First-principles data

Crystal & Symmetry & Theory & Result \\
\hline
Cu1 O2 Rb1 & Cmcm, #63 & r2SCAN & gap slope with pressure 11.1 meV/GPa; theoretical gap slope with log volume -0.32 eV; theoretical least direct gap slope with log volume -0.32 eV; hydrostatic bulk modulus 29.0 GPa \\
LaRhAuSn2 & P4/nmm & r2SCAN & colour CIELAB (L*) 75; colour CIELAB (a*) -2; colour CIELAB (b*) 7; colour CIELAB (C*) 7 \\
K2 Se4 Tl1 U1 & P2/m, #10 & r2SCAN+rVV10 & mean Bader basin volume (K) 22.4 Å³; mean Bader basin volume (Tl) 30.5 Å³; mean Bader basin volume (U) 20.5 Å³; mean Bader basin volume (Se) 38.0 Å³ \\
Cl1 Cs6 Dy21 S34 & C2/m, #12 & r2SCAN+rVV10 & nearest neighbours (Dy–S) 2.61 Å; nearest neighbours (Cs–Cl) 3.39 Å \\
Hf1 Pd2 Ti2 & I4/mmm, #139 & r2SCAN & reflectance (450 nm) 54 %; reflectance (550 nm) 64 %; reflectance (633 nm) 62 %; reflectance (650 nm) 62 % \\
As3 P1 & Pmm2, #25 & r2SCAN & nearest neighbours (As–P) 2.38 Å; nearest neighbours (As–As) 2.45 Å \\
C18H14FNO2 & P-1 & r2SCAN+rVV10 & energy above hull 222 meV/atom; cohesive energy 5.25 eV/atom; density 1.46 g/cm³ \\
Co1 Ir3 & Imm2, #44 & r2SCAN & nearest neighbours (Co–Ir) 2.64 Å; nearest neighbours (Ir–Ir) 2.64 Å \\
Cs2TaAt6 & I4/mmm & r2SCAN+rVV10 & hole mass (in the ab plane) 1.1 m_e \\
TaRh2Pt4 & C2/m & r2SCAN & interband ε2 (3 eV) 21; interband ε2 (5 eV) 7.7 \\
Ag4 La1 Mg1 Zn2 & R-3m, #166 & r2SCAN & interband ε2 (0.5 eV) 111; interband ε2 (0.75 eV) 69; interband ε2 (1 eV) 43; interband ε2 (1.25 eV) 26; interband ε2 (1.5 eV) 17; interband ε2 (2 eV) 11 \\
Au4 Ca3 Ga4 & Immm, #71 & r2SCAN & interband ε2 (3 eV) 11; interband ε2 (5 eV) 5.8 \\
Se4 Ta1 Zr1 & P2/m, #10 & r2SCAN+rVV10 & mean interband ε2 from 800 to 2500 nm 6.0 \\
NbVMn4 & F-43m & r2SCAN & states at the Fermi level 0.71 per eV per atom \\
Br2 Cl4 Rb2 Rh1 & I4/mmm, #139 & r2SCAN+rVV10 & net moment 0.11 μB per atom \\
Ga6 Rh4 Y1 & P-6m2, #187 & r2SCAN & field gradient Vzz (Y) -4.92 ×10²¹ V/m²; field gradient's asymmetry (Y) 0.00 \\